ZrNbSb (Fmmm, no. 69) | HSE06 | Debye temperature derived from elastic moduli 287.5 K
Hf₃Pt₂Ag₃ (P-62m, no. 189) | PBEsol | Debye temperature derived from elastic moduli 251.9 K
Hf3Se (Cmcm) | PBEsol | Debye temperature derived from elastic moduli 248.4 K
Pd₃Au₃Cu₂ (Immm, no. 71) | PBEsol | Debye temperature derived from elastic moduli 266.8 K
Hf3Ru4Al (Pmmm) | r2SCAN | Debye temperature derived from elastic moduli 380.7 K
Hf₅TiMo₂N₈ (P2/m, no. 10) | PET-OMat-S (machine-learned potential) | Debye temperature derived from elastic moduli 459.7 K
Pd₄Ni (I4/mmm, no. 139) | PBEsol | Debye temperature derived from elastic moduli 342.1 K
Na2ScO6I (R-3) | PBEsol | Debye temperature derived from elastic moduli 564.2 K
Y₂TaNbO₈ (C2, no. 5) | SevenNet-0 (machine-learned potential) | Debye temperature derived from elastic moduli 435.1 K
Ta₂NbMo₁₃ (P4/mmm, no. 123) | PBEsol | Debye temperature derived from elastic moduli 442.1 K
UPO4Cl (Cmcm) | PBEsol | Debye temperature derived from elastic moduli 333.8 K
CdHg5Se6 (P31m) | r2SCAN | Debye temperature derived from elastic moduli 145.7 K
MnPt2Pd6 (C2/m) | MACE-MPA-0 (machine-learned potential) (remark: not the ground state) | Debye temperature derived from elastic moduli 285.6 K
TaVP₂O₁₀ (P4mm, no. 99) | r2SCAN | Debye temperature derived from elastic moduli 525.2 K
VAgAl₂ (P4/mmm, no. 123) | PBEsol | Debye temperature derived from elastic moduli 420.7 K
Ba3Cu4Sb4 (C2/m) | PBEsol | Debye temperature derived from elastic moduli 237.7 K
Pd₂Cu₅ (C2/m, no. 12) | PET-OMat-S (machine-learned potential) | Debye temperature derived from elastic moduli 320.0 K
FeCoNi₂Pt₄ (I4/mmm, no. 139) | EAM (force field) | Debye temperature derived from elastic moduli 269.0 K
Nb₁₀CuRh (C2/m, no. 12) | r2SCAN | Debye temperature derived from elastic moduli 322.5 K
KNaTaNbS₆ (P1, no. 1) | r2SCAN | Debye temperature derived from elastic moduli 234.1 K
Co₂Cu₂Ag₃Al (P4mm, no. 99) | MACE-MPA-0 (machine-learned potential) | Debye temperature derived from elastic moduli 311.9 K
Ba2Sr4Te5S (P-1) | HSE06 | Debye temperature derived from elastic moduli 208.1 K
MgCd₃STe₃ (P3m1, no. 156) | PBEsol | Debye temperature derived from elastic moduli 174.5 K
Mg₂Ga₂Al₃ (C2/m, no. 12) | PBEsol | Debye temperature derived from elastic moduli 411.1 K